LDA gives Cr substituting for Mn in MgMnS3 (R-3) (1 in 6) a net spin moment of the cell of 0.933 μB and a largest spin moment on one atom of 2.485 μB.
PBEsol+D3(BJ) gives the point defect As_C in wurtzite SiC (1 of 24 replaced) (remark: doubtful) a net spin moment of the cell of 0.319 μB and a largest spin moment on one atom of 0.005 μB.
AM05 gives F substituting for O (next to 1 Ti) in BaPbTi2O6 (I4mm) (1 in 18) (remark: doubtful) a net spin moment of the cell of 0.002 μB and a largest spin moment on one atom of 0.001 μB.
PBE+D3(BJ) predicts that the point defect Li_i⁰ in Ga5BAs6 (P3m1) (48 atoms/cell) (remark: doubtful) has a net spin moment of the cell of 0.991 μB.
optB86b-vdW+U gives the point defect H_i⁰ in Rb2MnS2 (Ibam) (30 atoms/cell) (remark: not the ground state) a net spin moment of the cell of 29 μB and a largest spin moment on one atom of 4.501 μB.
AM05 predicts that a neutral N vacancy (site 3 of 8) in Sn2Si3GeN8 (Pm) (28-atom cell) (remark: doubtful) has a net spin moment of the cell of 0.499 μB and a largest spin moment on one atom of 0.116 μB.
PBE+D3(BJ) predicts that the point defect Va_Mg⁰ in Mg2NCl (R-3m) (28 atoms/cell) has a net spin moment of the cell of 2 μB and a largest spin moment on one atom of 0.450 μB.
PBE gives C substituting for N (site 3 of 4) in Ge3N4 (P31c) (1 in 16) a net spin moment of the cell of 0.999 μB and a largest spin moment on one atom of 0.383 μB.
r²SCAN+D3(BJ) predicts that the point defect Ge_N (next to 3 Si and 1 Zn) in ZnSiN2 (P3m1) (1 of 18 replaced) (remark: doubtful) has a net spin moment of the cell of 0.340 μB and a largest spin moment on one atom of 0.027 μB.
PBE gives the point defect In_Ge (site 8 of 13) in ordered Sn0.0625Ge0.8125Si0.125 (P3m1) (1 of 39 replaced) (remark: doubtful) a net spin moment of the cell of 0.135 μB and a largest spin moment on one atom of 0.008 μB.
PBE predicts that the point defect Er_Al (site 1 of 3) in Al6P2NAs3 (P31m) (1 of 18 replaced) has a net spin moment of the cell of 2.999 μB and a largest spin moment on one atom of 2.652 μB.
PBEsol predicts that the point defect Va_Sc⁰ in Sc2MgO4 (Fd-3m) (28 atoms/cell) has a net spin moment of the cell of 3 μB and a largest spin moment on one atom of 0.395 μB.
PBE0 gives Nb substituting for Mo (site 1 of 2) in WMo3Se8 (P-6m2) (1 in 9) (remark: doubtful) a net spin moment of the cell of 0.500 μB and a largest spin moment on one atom of 0.174 μB.
PBE predicts that the point defect S_P in hexagonal Li3P (1 of 6 replaced) (remark: doubtful: the moment doesn't fit the electron count, so bands are partly filled on this k-mesh) has a net spin moment of the cell of 0.851 μB and a largest spin moment on one atom of 0.006 μB.
HSE06 gives P substituting for S in Al2SeS (P-6m2) (1 in 8) (remark: doubtful) a net spin moment of the cell of 0.999 μB.
PBE gives a neutral H interstitial in GeSi5 (P3m1) (24-atom cell) (remark: doubtful: the moment doesn't fit the electron count, so bands are partly filled on this k-mesh) a net spin moment of the cell of 0.667 μB and a largest spin moment on one atom of 0.049 μB.
LDA predicts that S substituting for Br in α-TiNBr (Pmmn) (12.5% S) (remark: doubtful: the moment doesn't fit the electron count, so bands are partly filled on this k-mesh) has a net spin moment of the cell of 0.555 μB and a largest spin moment on one atom of 0.336 μB.
PBEsol+U gives the point defect N_O (site 6 of 8) in ordered Hf0.5Zr0.25Ti0.25O2 (Pmm2) (doped with 6.25% nitrogen) a net spin moment of the cell of 1 μB and a largest spin moment on one atom of 0.778 μB.
PBE predicts that the point defect Ag_Cd in CdNiTi2O6 (R3) (1 of 4 replaced) has a net spin moment of the cell of 9 μB and a largest spin moment on one atom of 1.594 μB.
r²SCAN predicts that the point defect P_O (site 3 of 3) in ordered Ge0.25Sn0.75O2 (Immm) (1 of 16 replaced) has a net spin moment of the cell of 1 μB and a largest spin moment on one atom of 0.402 μB.
LDA gives the point defect Va_Si⁰ (site 2 of 2) in ordered Ge0.5Si2.5N4 (I-4) (28 atoms/cell) a net spin moment of the cell of 4 μB and a largest spin moment on one atom of 0.398 μB.
PBEsol gives the point defect N_O (site 2 of 6) in Ta3VO10 (Amm2) (doped with 5% nitrogen) a net spin moment of the cell of 1.001 μB and a largest spin moment on one atom of 0.447 μB.
PBEsol gives the point defect Sb_Ni in NiO (R-3m) (1 of 14 replaced) (remark: doubtful: the moment doesn't fit the electron count, so bands are partly filled on this k-mesh) a net spin moment of the cell of 1.3 μB and a largest spin moment on one atom of 1.258 μB.
PBEsol gives the point defect P_S in PtS2 (P-3m1) (-0.8% biaxial strain in the (0001) plane, 1/18 doping) (remark: doubtful) a net spin moment of the cell of 0.000 μB and a largest spin moment on one atom of 0.000 μB.
HSE06 gives the point defect Va_In⁰ (site 1 of 2) in In2Ga3AlSb6 (P3m1) (36 atoms/cell) (remark: doubtful) a net spin moment of the cell of 0.013 μB and a largest spin moment on one atom of 0.006 μB.
r²SCAN gives the point defect Mo_Ta in γ-Ba4Ta2O9 (P63/m) (1 of 4 replaced) a net spin moment of the cell of 1 μB and a largest spin moment on one atom of 0.412 μB.
PBE gives a neutral Sb vacancy (site 4 of 5) in Ga3Al2Sb5 (Cm) (30-atom cell) (remark: doubtful) a net spin moment of the cell of 0.437 μB and a largest spin moment on one atom of 0.059 μB.
PBEsol+D3 gives a neutral Sb vacancy (site 1 of 2) in In2PSb (R3m) (32-atom cell) (remark: doubtful) a net spin moment of the cell of 0.096 μB and a largest spin moment on one atom of 0.016 μB.
PBE+D3(BJ) predicts that Sb substituting for Se in 2H-WSSe (P63mc) (1 in 8) (remark: doubtful: the moment doesn't fit the electron count, so bands are partly filled on this k-mesh) has a net spin moment of the cell of 0.656 μB and a largest spin moment on one atom of 0.067 μB.
PBE0 gives the point defect Va_Zn⁰ (site 2 of 2) in ZnTe (P63mc) (32 atoms/cell) (remark: doubtful) a net spin moment of the cell of 0.500 μB and a largest spin moment on one atom of 0.115 μB.
PBEsol predicts that the point defect Cu_Zn in zincite (ZnO) (1 of 18 replaced) (remark: doubtful) has a net spin moment of the cell of 1.003 μB and a largest spin moment on one atom of 0.551 μB.
r²SCAN predicts that the point defect Va_As⁰ in B5N2P2As (Cm) (40 atoms/cell) has a net spin moment of the cell of 1 μB and a largest spin moment on one atom of 0.295 μB.